First-principles data

compound; case; theory; remark; ⁷³Ge A-tensor principal component with the smallest absolute value [MHz]; intermediate-magnitude principal value of the ⁷³Ge hyperfine tensor [MHz]; ⁷³Ge A-tensor eigenvalue of largest magnitude [MHz]
Ge; substitutional silicon atom paired with a hydrogen interstitial, at the measured lattice, charge 0, spin 1/2, about C3v symmetry, nucleus: Ge with 4 Ge at 2.44 to 2.45 Å, 8.41 Å from the atom with the most spin, mean of 3 alike; DFT-HSE06; "this charge is never the stable one; probably depends on the cell's size; the isotropic part lacks core polarization"; -15.2; -15.3; -16.4
tetragonal GeO2; palladium replacing germanium, charge -1, spin 1/2, about C2h symmetry, nucleus: Ge with 6 O at 1.80 to 1.92 Å, 3.47 Å from the atom with the most spin, mean of 4 alike; DFT-HSE06; the isotropic part lacks core polarization; -6.54; -6.56; -7.68